transition-state theory on ωB97M-V//r2SCAN+rVV10 run on amorphous SiO2 with 4.1 OH/nm², bis(ethylcyclopentadienyl)ruthenium adsorbed on a full inhibitor layer of bis(dimethylamino)dimethylsilane (bound by SiMe2(NMe2)2 + H* → SiC4H12N* + C2H7N; 2.1 per nm²), 1.45 nm² cell (remark: not checked against measurements; one patch of a glass that a learned potential made; the slab has a lower form; with estimated vibrations) finished: kB T² d ln k_des/dT for molecular desorption at 250 °C = 0.80 eV, log10 of the molecular desorption rate constant in s⁻¹ at 150 °C = 8.7, log10 of the molecular desorption rate constant in s⁻¹ at 250 °C = 10.6, log10 of the molecular desorption rate constant in s⁻¹ at 350 °C = 11.8
transition-state theory on rev-vdW-DF2//r2SCAN+rVV10 run on bare Ru(0001), HfI4 adsorbed, 1.01 nm² cell (remark: this method missed its lab check on desorption) finished: kB T² d ln k_des/dT for molecular desorption at 250 °C = 4.90 eV, log10 of the molecular desorption rate constant in s⁻¹ at 150 °C = -40.9, log10 of the molecular desorption rate constant in s⁻¹ at 250 °C = -29.7, log10 of the molecular desorption rate constant in s⁻¹ at 350 °C = -22.1, log10 of the molecular desorption rate constant in s⁻¹ at 450 °C = -16.7
transition-state theory on optB88-vdW//r2SCAN+rVV10 run on pristine W(110), H2 adsorbed on a full inhibitor layer of methanesulfonic acid (bound by MeSO3H → CH3SO3* + ½ H2; 6.1 per nm²), 1.48 nm² cell (remark: r2SCAN+rVV10 missed its lab check on layers' densities and losses) finished: kB T² d ln k_des/dT for molecular desorption at 250 °C = 0.01 eV, log10 of the molecular desorption rate constant in s⁻¹ at 150 °C = 12.6, log10 of the molecular desorption rate constant in s⁻¹ at 250 °C = 12.7, log10 of the molecular desorption rate constant in s⁻¹ at 350 °C = 12.7, log10 of the molecular desorption rate constant in s⁻¹ at 450 °C = 12.6
transition-state theory on optB88-vdW//r2SCAN+rVV10 run on pristine Mo(110), tetrakis(dimethylamido)molybdenum adsorbed on a full inhibitor layer of (dimethylamino)trimethylsilane (bound by SiMe3(NMe2) → SiC5H14N* + ½ H2; 2.0 per nm²), less one molecule per cell,, 1.54 nm² cell (remark: not checked against measurements; with estimated vibrations) finished: kB T² d ln k_des/dT for molecular desorption at 250 °C = 2.82 eV, log10 of the molecular desorption rate constant in s⁻¹ at 150 °C = -11.3, log10 of the molecular desorption rate constant in s⁻¹ at 250 °C = -4.9, log10 of the molecular desorption rate constant in s⁻¹ at 350 °C = -0.5
transition-state theory on HSE06-D3(BJ)//r2SCAN+rVV10 run on amorphous Al2O3 with 7.2 OH per nm², Mo(C6H6)2 adsorbed on a full inhibitor layer of acetic acid (bound by AcOH + OH* → C2H3O2* + H2O; 5.4 per nm²), less one molecule per cell,, 1.11 nm² cell (remark: not checked against measurements; a structure isn't fully relaxed; one patch of a glass that a learned potential made; the reference layer relaxed to a lower form; the slab has a lower form; with estimated vibrations) finished: kB T² d ln k_des/dT for molecular desorption at 250 °C = 0.68 eV, log10 of the molecular desorption rate constant in s⁻¹ at 150 °C = 8.3, log10 of the molecular desorption rate constant in s⁻¹ at 250 °C = 9.9, log10 of the molecular desorption rate constant in s⁻¹ at 350 °C = 10.9
transition-state theory on HSE06-D3(BJ)//r2SCAN+rVV10 run on amorphous Si3N4 with 4.3 NH2 and 4.3 NH per nm², tricarbonyl(2,3-dimethylbutadiene)ruthenium adsorbed on a full inhibitor layer of butanal (bound by butanal → C4H8O*; 0.9 per nm²), 1.16 nm² cell (remark: not checked against measurements; one patch of a glass that a learned potential made; the slab has a lower form; with estimated vibrations) finished: kB T² d ln k_des/dT for molecular desorption at 250 °C = 0.75 eV, log10 of the molecular desorption rate constant in s⁻¹ at 150 °C = 9.4, log10 of the molecular desorption rate constant in s⁻¹ at 250 °C = 11.2, log10 of the molecular desorption rate constant in s⁻¹ at 350 °C = 12.3
transition-state theory on optB88-vdW//r2SCAN+rVV10 run on amorphous Ta2O5 with 4.7 OH/nm², MoO2Cl2 adsorbed on a full inhibitor layer of butanethiol (bound by BuSH + OH* → C4H9S* + H2O; 3.1 per nm²), 1.27 nm² cell (remark: not checked against measurements; one patch of a glass that a learned potential made; the slab has a lower form; with estimated vibrations) finished: kB T² d ln k_des/dT for molecular desorption at 400 °C = 0.90 eV, log10 of the molecular desorption rate constant in s⁻¹ at 250 °C = 10.1, log10 of the molecular desorption rate constant in s⁻¹ at 400 °C = 12.1